Q: What does r²SCAN give for AlB2 (space group P6/mmm)?
A: The magnetic moment is 0.00 Bohr magnetons per atom.

Task: estimate the r²SCAN result for MnThF8 (space group Amm2).
Answer: magnetic moment 0.00 Bohr magnetons per atom

Q: What does r²SCAN give for SrBe2N2 (space group I4/mcm)?
A: The magnetic moment is 0.00 Bohr magnetons per atom.

Task: estimate the HSE06+D3 result for CuHgSBr (space group Pmma).
Answer: magnetic moment 0.00 Bohr magnetons per atom

Q: What does r²SCAN give for Sr4Ca2Cd3 (space group I4/mcm)?
A: The magnetic moment is 0.00 Bohr magnetons per atom.

Task: estimate the r2SCAN+U result for CaFeO4 (space group I41/amd).
Answer: magnetic moment 0.00 Bohr magnetons per atom

Q: What does r²SCAN give for SrSn3O4 (space group P-62c)?
A: The magnetic moment is 0.00 Bohr magnetons per atom.

Q: What does r2SCAN+U give for CrTi2O5 (space group P2/m)?
A: The magnetic moment is 0.00 Bohr magnetons per atom.